DFT results

BEEF-vdW on rescaled rev-vdW-DF2 geometries run on oxygen diffusion from below toward the Ru(0001) surface, subsurface (up to 2.15 Å deep) → surface, most stable site of each, for the weakest-bound O at 15.7 atoms/nm² (9/cell), others still adsorbed (remark: not checked against measurements) finished: overall activation energy (no ZPE) = 2.31 eV